Sb_3 cluster on the clean GaAs(110) surface, most stable flat-lying geometry
functional: r2SCAN+rVV10
shortest Sb-Sb distance within the cluster: 2.85 Å
shortest distance to a surface As atom: 2.62 Å
net Bader charge on the cluster: 0.17 e
net Hirshfeld spin moment on the cluster: 0.9 μB
adhesion energy against the free cluster frozen in this shape (positive if bound): 3.73 eV

a 6-atom Sb cluster on bare RuAl(110), lowest flat-lying form
functional: GGA-PBEsol
shortest Sb-Sb distance within the cluster: 3.15 Å
shortest distance to a surface Ru atom: 2.58 Å
net Bader charge on the cluster: 0.07 e
net Hirshfeld spin moment on the cluster: 0.0 μB
adhesion energy against the free cluster frozen in this shape (positive if bound): 18.52 eV